Simulation summary

Ba2Zn2O2SeTe [P3m1], (11-20) surface, 6.3 Å film; hybrid DFT (HSE06); average nearest-neighbor distance: 2.164 Å; film thickness (nucleus to nucleus): 4.702 Å; minimum nearest-neighbour distance: 1.832 Å
Pt6Cu5Al [Cmmm], (010) surface, 11.7 Å film; DFT (r2SCAN); average nearest-neighbor distance: 2.581 Å; film thickness (nucleus to nucleus): 10.04 Å; minimum nearest-neighbour distance: 2.546 Å
CsAuSe$_{2}$S [C2/c]; hybrid DFT (HSE06); minimum nearest-neighbour distance: 2.237 Å
Cd2Zn4S3Te3 [P3m1]; r2SCAN0; theoretical widest DOS gap near the Fermi level E$_{F}$: 1.719 eV; theoretical highest occupied to lowest unoccupied eigenvalue gap: 1.719 eV
TaNb$_{9}$ [P4/mmm], (101) facet, 12.8 Å film; AM05; work function: 3.2 eV
MgNi$_{4}$Ga$_{3}$ [R$\bar{3}$m]; DFT (LDA) (remark: doubtful: it includes the strain energy of another functional's geometry); ΔE$_{f}$: -0.4 eV atom⁻¹
Ca$_{4}$FeNi$_{2}$C$_{5}$ [C2/m]; PET-OMat-S (machine-learned potential) (remark: not the ground state); bulk modulus B$_{0}$: 75 GPa
iron monosilicide (FeSi), thin film exposing the (110) face, about 14 Å thick, with Ru for the outermost Fe; HISS; work function: 5.0 eV
Ag$_{2}$SbF$_{8}$ [C2/m], (100) facet, 10.0 Å film; DFT (r2SCAN); average nearest-neighbor distance: 2.005 Å; film thickness (nucleus to nucleus): 8.270 Å; minimum nearest-neighbour distance: 1.868 Å
CuSO4, N substituting for O (1-fold site) in a sheet, 1 in 16; hybrid DFT (HSE06) (remark: not the ground state; doubtful: it includes the strain energy of another functional's geometry); substitution energy E$_{sub}$: 4.9 eV
Co$_{2}$NiCu$_{2}$ [I4mm], (110) facet, 3.5 Å film; DFT (r2SCAN); density of states within about 0.2 eV of the Fermi energy: 0.701 states/eV per atom; DOS spin polarization near E$_{F}$: -54.31 %; maximum local spin moment: 1.998 Bohr magnetons
Ni$_{2}$InBi [P$\bar{6}$m2], Sb replacing Bi (site 1 of 2), 1 in 9; DFT (LDA); density of states within about 0.4 eV of the Fermi energy: 0.648 states/eV per atom
β-InSe [P63/mmc], Ti substituting for In, 1 in 16; DFT (LDA) (remark: doubtful: it includes the strain energy of another functional's geometry); substitution energy E$_{sub}$: 0.4 eV
Ba$_{4}$AsSe$_{2}$ [Cmcm]; DFT (PBEsol); Debye temperature derived from elastic moduli: 169.1 K
delta′-dititanium nitride, La replacing Ti, 1 in 20; r2SCAN+SOC (remark: doubtful: it includes the strain energy of another functional's geometry); substitution energy E$_{sub}$: 3.4 eV
Hf7ZrSi2C4 [Cm]; DFT (LDA) (remark: doubtful: it includes the strain energy of another functional's geometry); ΔE$_{f}$: -0.9 eV atom⁻¹